First-principles data

| Compound | Symmetry | Case | Theory | Result |
|---|---|---|---|---|
| CrSnRuO6 | P42nm | - | PBEsol+U | electronic dielectric constant 12.1; ionic contribution to the dielectric constant 9.12; optical refractive index 3.47; birefringence 0.117; below-gap reflectance 0.306; electronic polarizability volume 18.4 Å³ per formula unit |
| SrBi₆O₂₀P₄ | P1̄ | 300 K | DFT-r2SCAN | median heat-carrier MFP 12 nm; median group velocity of heat-carrying phonons 1.9 km s⁻¹; median τ of heat-carrying phonons 5.8 ps |